Computed values

Within DFT-r2SCAN, a neutral Al vacancy defect (VAl) (site 5 of 7) in tetragonal Ti5Al11 in P4mm, No. 99 (calculated in a cell of 32 atoms) is found to have a N(E) within ~0.4 eV of E_F of 0.474 states/eV per atom. Within SevenNet-l3i5 (machine-learned potential), Ge incorporated on the As sublattice (GeAs) in monoclinic Sc4Sb2AsTe in P2/m, No. 10 (1 of 4 replaced) is found to have a ΔE_sub of 1.2 eV. Within MS-PBEl, Ge substituting for Bi in Au5CuBi in P4/mmm (1 in 4) (remark: doubtful: it includes the strain energy of another functional's geometry) is found to have a ΔE_sub of 0.5 eV. Within DFT-r2SCAN, As incorporated on the P sublattice (AsP) (site 3 of 3) in monoclinic InAl2P3 in Cc, No. 9 (1 of 24 replaced) is found to have a ΔE_sub of 0.2 eV.